Computed values

Q: What does PBEsol give for tetragonal AuPd₃ [I4/mmm]?
A: The resistivity ρ at 300 K is 10.0 uOhm cm.

Q: What does PBEsol give for tetragonal In₂Au [P4/mmm] (in the PdIn₂ lattice)?
A: The resistivity ρ at 300 K is 10.8 uOhm cm.
Measurements on unstrained In2Au (Fm-3m) find a resistivity of 6.3 μΩ cm (273 K).

Q: What does PBEsol give for BaSrGa2Si2 [P4mm]?
A: The resistivity ρ at 300 K is 43.8 uOhm cm.

Task: estimate the r2SCAN result for CaScNi2As2 [P-3m1] (on the lattice of CaYNi2As2).
Answer: resistivity ρ at 300 K 26.2 uOhm cm

Task: estimate the PBEsol result for tetragonal RuPd₂Sc₃ [P4/mmm].
Answer: resistivity ρ at 300 K 10.1 uOhm cm

Task: estimate the PBEsol result for MgPd5P [P4/mmm].
Answer: resistivity ρ at 300 K 12.0 uOhm cm

Task: estimate the r2SCAN result for monoclinic Al₇Ag [C2/m] (in the CuAl₇ lattice).
Answer: resistivity ρ at 300 K 5.2 uOhm cm

Q: What does r2SCAN give for tetragonal CuZr₃ [P4/mmm]?
A: The resistivity ρ at 300 K is 46.9 uOhm cm.

Task: estimate the PBEsol result for tetragonal RhRuSr₂Ge₂ [P-4m2].
Answer: resistivity ρ at 300 K 42.6 uOhm cm

Task: estimate the PBEsol result for trigonal BaSi₂ [P-3m1] ((0001) biaxial strain, ε∥ = +1.5%, ε⊥ = 0).
Answer: resistivity ρ at 300 K 30.1 uOhm cm

Task: estimate the r2SCAN result for tetragonal SnInZn₂Ba [I-4m2].
Answer: resistivity ρ at 300 K 22.0 uOhm cm

Q: What does PBEsol give for AgCuAl2 [I-4m2] (on the lattice of AgCuZn2)?
A: The resistivity ρ at 300 K is 8.4 uOhm cm.

Q: What does PBEsol give for orthorhombic VWSiGe [Pmm2]?
A: The resistivity ρ at 300 K is 22.0 uOhm cm.

Q: What does r2SCAN give for rhombohedral NiV₃Ta₂ [R-3m]?
A: The resistivity ρ at 300 K is 57.6 uOhm cm.

Task: estimate the r2SCAN result for hcp Mg [P6₃/mmc] (uniaxially strained by -3.6% along [11-20], zero transverse strain).
Answer: resistivity ρ at 300 K 3.9 uOhm cm
Experimentally, unstrained Mg (HCP, P63/mmc) has a resistivity of 4.5 μΩ cm (298 K).

Task: estimate the r2SCAN result for tetragonal AlAuNi₂ [P4/mmm].
Answer: resistivity ρ at 300 K 22.2 uOhm cm